Crystal, Case, Functional, Remark, Result
"C3≡Si• dangling bond near the SiO2/4H-SiC polar-face interfaces, model 3", "0.6 Å into the 4H-SiC from interface 1, the Si face, (0001), of 4H-SiC against SiO2, total charge 0, reaction: Si• + H2O → Si-OH + H", r²SCAN, "one path at one site in one model; the released atom ends up bonded, not free; not checked against measurements", "energy of the reaction-path starting point relative to the neutral dangling bond and H2O at infinite separation -0.22 eV; final-state energy, EFS, with the bare neutral dangling bond and H2O in the gas phase as the energy zero -2.62 eV"
undercoordinated As atom with a dangling bond and back bonds to two Ga and one In near the interface between Al2O3 and (110) In0.5Ga0.5As, "1.0 Å into the In0.5Ga0.5As from interface 1, the upper (110) face of In0.5Ga0.5As against Al2O3, total charge 0, reaction: As• + H2O → As-OH + H", r²SCAN, "one path at one site in one model; the released atom ends up bonded, not free; an end point may not be fully relaxed; the path dips below its start; not checked against measurements", energy of the reaction-path starting point relative to the neutral dangling bond and H2O at infinite separation -0.13 eV
"unsaturated bond on a Ge atom bonded to three other Ge atoms, close to the interface of SiO2 on Ge(001)", "1.1 Å into the Ge from interface 2, total charge 0, reaction: Ge• + H2O → Ge-OH + H", r²SCAN, "one path at one site in one model; the released atom ends up bonded, not free; not checked against measurements", "energy of the reaction-path starting point relative to the neutral dangling bond and H2O at infinite separation -0.46 eV; final-state energy, EFS, with the bare neutral dangling bond and H2O in the gas phase as the energy zero 0.60 eV"
As3≡Ga• dangling bond near the HfO2/GaAs(110) interface, "1.0 Å into the GaAs from interface 2, the lower (110) face of GaAs against HfO2, total charge 0, reaction: Ga• + H2O → Ga-OH + H", r²SCAN, "one path at one site in one model; the released atom ends up bonded, not free; the reactants have a lower arrangement; not checked against measurements", energy of the reaction-path starting point relative to the neutral dangling bond and H2O at infinite separation -0.06 eV
Si₂Ge≡Ge• centre near the SiO2/relaxed Si0.25Ge0.75(001) interface, "0.9 Å into the Si0.25Ge0.75 from interface 1, total charge 0, reaction: Ge• + H2O → Ge-OH + H", LC-ωPBE, "one path at one site in one model; the released atom ends up bonded, not free; not checked against measurements", energy of the reaction-path starting point relative to the neutral dangling bond and H2O at infinite separation -0.01 eV; energy at the top of the minimum-energy path relative to the unreacted neutral dangling bond and isolated H2O 1.28 eV